Calculated properties

formula, symmetry, functional, result
Ti3Sb, "Pm-3n, No. 223", DFT-r2SCAN, Ti 3d electron count per atom (filled states) 3.0; occupied Ti 3d band center relative to the Fermi level -1.33 eV; Sb 5s electron count per atom (filled states) 1.5; occupied Sb 5s band center relative to the Fermi level -10.64 eV; Sb 5p electron count per atom (filled states) 3.8; occupied Sb 5p band center relative to the Fermi level -4.10 eV
Mg2Ca, "Fd-3m, No. 227", DFT-r2SCAN, average QTAIM atomic volume of Ca 18.3 Å^3; average QTAIM atomic volume of Mg 33.3 Å^3
AuSr6As2N, "P21/c, No. 14", r²SCAN+rVV10, average QTAIM atomic volume of Sr 22.3 Å^3; average QTAIM atomic volume of Au 48.5 Å^3; average QTAIM atomic volume of As 47.9 Å^3; average QTAIM atomic volume of N 23.2 Å^3
TiCuF6, "P-1, No. 2", DFT-r2SCAN, average electron effective mass 18.00 m0
Sn2MgBa3, "Ibam, No. 72", DFT-r2SCAN, bulk modulus B_0 22 GPa
Ag2GeTe3, "Cmc21, No. 36", r²SCAN+rVV10 shifted to the HSE06 gap, "a-axis refractive index at 589 nm 3.55; b-axis refractive index at 589 nm 3.07; n (E ∥ c, λ = 589 nm) 3.22"
Mn4Pd7Au, P-1, DFT-r2SCAN, Mn 3d electron count per atom (filled states) 5.4; occupied Mn 3d band center relative to the Fermi level -3.36 eV; Pd 4d electron count per atom (filled states) 9.4; occupied Pd 4d band center relative to the Fermi level -2.82 eV; Au 5d electron count per atom (filled states) 9.7; occupied Au 5d band center relative to the Fermi level -4.65 eV
Cu9Mg2Eu, "P63/mmc, No. 194", DFT-r2SCAN, Drude plasma energy ħΩ_p 4.02 eV; root-mean-square Fermi velocity 4.57 ×10⁵ m/s; product of electrical resistivity ρ and carrier mean free path λ 15.6 ×10⁻¹⁶ Ω m²; lowest plasma frequency ω_p 3.08 eV; maximum plasma frequency 5.45 eV; resistivity–mean free path product along the best axis 9.19 ×10⁻¹⁶ Ω m²